CaBa$_2$ (space group I4/mmm) by r2SCAN => d ln μ/d ln V of the magnetic moment μ 0.05, bulk modulus (K) 10.1 GPa
LaYScZn (space group P4mm) by r2SCAN => d ln μ/d ln V of the magnetic moment μ 0.68, bulk modulus (K) 45.8 GPa
YMn2BC (space group Cm) by r2SCAN => d ln μ/d ln V of the magnetic moment μ 2.10, bulk modulus (K) 136 GPa
MnCr$_2$C (space group Cmcm) by r2SCAN => d ln μ/d ln V of the magnetic moment μ 3.16, bulk modulus (K) 145 GPa
Zn$_2$Ni$_9$Fe (space group P4/mmm) by r2SCAN => d ln μ/d ln V of the magnetic moment μ 0.65, bulk modulus (K) 198 GPa
Mn2Pd3Au4 (space group C2/m) by r2SCAN => d ln μ/d ln V of the magnetic moment μ 0.24, bulk modulus (K) 151 GPa
CaScAs (space group I4/mmm) by r2SCAN => d ln μ/d ln V of the magnetic moment μ 0.27, bulk modulus (K) 59.6 GPa
AlMnLa$_3$S$_7$ (space group P6$_3$) by r2SCAN => d ln μ/d ln V of the magnetic moment μ 0.17, bulk modulus (K) 59.6 GPa